With r2SCAN, we obtain for a (110) slab of Co4Ni3Ru (No. 25) (10.1 Å film) a magnetization M of 1.43 Bohr magnetons per atom.
Calculations on Ga2InN6Sc3 (No. 6) with PBE0 yield a theoretical max. energy gap near E_F of 2.613 eV and a theoretical energy gap between occupied and unoccupied states of 2.613 eV.
With HSE06+D3(BJ), we obtain for an atomically thin sheet of HfPt4S4Se6 (No. 8) (1 layer) a CBM depth below vacuum of 4.48 eV.
With r2SCAN, we obtain for a substitutional W impurity at the In site in CuInTe2 (copper indium ditelluride) (No. 122) (1 in 8) a unit-cell parameter a of 6.215 Å, a lattice parameter c of 12.42 Å, a ⟨d_NN⟩ (dopant site, 4-fold coordination) of 2.639 Å and a ΔV/V (per-atom volumes) of -1.155 %.
With r2SCAN+D3(BJ), we obtain for a sheet of TaW4S8Se2 (Cm) (2 layers) a mean nearest-neighbor separation of 2.423 Å, a thickness between the outermost atoms of 9.573 Å and a mean interlayer distance of 6.197 Å.
Calculations on an atomically thin sheet of Hf3S2Se2Te2 (No. 5) (1 layer) with r2SCAN+D3(BJ) yield a formation energy from the elements of -1.39 eV per atom.
Calculations on MoS3SeV (No. 8) with r2SCAN+D3(BJ)+SOC yield a mean atomic volume of 18.1 Å³/atom.
Calculations on a (11-20) slab of Cd2PbSTe2 (No. 156) (9.3 Å film) with sX-LDA yield a theoretical bandgap of 1.99 eV.
Calculations on a (010) slab of Pb4SSe3 (No. 12) (10.7 Å film) with r2SCAN yield a CBM depth below vacuum of 4.10 eV.
With r2SCAN, we obtain for a slab cut parallel to the (100) plane of HfSiW (about 10 Å thick, with Ti for the outermost Hf) a D(E) averaged from about 0.2 eV below to about 0.2 eV above E_F of 0.649 states/eV per atom.
With rev-vdW-DF2, we obtain for a substitutional Pb impurity at the In site in As3Ga2In2P (No. 35) (1 in 8) a theoretical energy gap between occupied and unoccupied states of 0.000 eV.
Calculations on Al4GaN5 (No. 82) with PBEsol yield a C33 of 283.5 GPa, a C44 of 172.1 GPa, a VRH Poisson's ratio of 0.255, an empirically predicted hardness H_V of 17.47 GPa, a polycrystalline longitudinal sound velocity of 9.553 km s⁻¹ and a v_t (polycrystal) of 5.476 km s⁻¹.
Calculations on MgNaO2Rb (No. 15) with LDA yield a theoretical bandgap of 2.60 eV.
Calculations on AlC6RuTa8 (No. 187) with PET-MAD-S 1.6 (machine-learned potential) yield a formation energy from the elements of -0.67 eV per atom.
With r2SCAN, we obtain for Br2ClI3Pt2 (No. 1) an enthalpy of mixing ΔH_mix from the C2/c end members PtI2Br and PtBrCl2 of -2.053 meV per atom.
Calculations on a neutral Ir-on-Nb antisite (12-fold site) in IrNb4Ru5 (No. 2) (30-atom cell) with PBEsol yield a D(E) averaged from about 0.4 eV below to about 0.4 eV above E_F of 0.727 states/eV per atom.